Compound; Space group; System; Theory; Remark; Result
InGaZnO4; P2/m; W on In's site next to a vacancy of In, Ga and Zn ordered in rows, charge +2, spin 1, on the In site with 6 O at a mean 2.19 Å and the In site with 6 O at a mean 2.19 Å, about C2 symmetry, nucleus: O with 1 Zn at 2.04 Å and 2 In at 2.20 to 2.22 Å, with the most spin, mean of 2 alike; HSE06; -; "¹⁷O isotropic hyperfine coupling constant -23.7 MHz; ¹⁷O dipolar hyperfine coupling T (A∥ = a_iso + 2T) -65.0 MHz; nuclear quadrupole coupling constant of ¹⁷O -14.3 MHz; ηQ 0.04; net spin within the atom's Voronoi cell 0.908 electrons; s-orbital spin population in the atom's PAW sphere 0.013 electrons"
clean Si(001)-2×1; -; reaction AsH3(g) → AsH2* + H* (dissociative adsorption) at neighbouring atoms of two dimers in one row (bare Ge and bare Ge), 2.36 nm² cell; RPBE//r2SCAN+rVV10; "r2SCAN+rVV10 missed its lab check on barriers; a state with two lone dangling bonds may have a lower, spin-polarized form"; "activation energy from the adsorbed state 0.49 eV; ΔETS with reactants at infinite separation as reference 0.21 eV; ΔE‡_rev 1.05 eV"
fluorinated monoclinic HfO2(001), with 7.6 bridging F per nm²; -; "surface Hf atom (bonded to 4 O and 2 F, and to Cl of the adsorbate; 1.0 Å below the adsorbate-free surface's top heavy atom) beside intact adsorbed HfCl4, coverage 0.95 per nm²"; PBEsol ΔSCF on r2SCAN+rVV10 geometries; "its lab check passed, but had no case like this; one of several forms of this termination; the surface is metastable, as it has a lower form; its calibration, in a metal, may not carry over; less sure for a transition metal in a compound"; Hf 4f7/2 BE (vs. E_vac of the adsorbate-free surface, one-point calibration to experiment) 22.19 eV
CH4 on Ru(0001) with 13.8 preadsorbed CH per nm²; -; in-plane cell area 1.02 nm²; rev-vdW-DF2; -; adsorbate C–H bond length 1.10 Å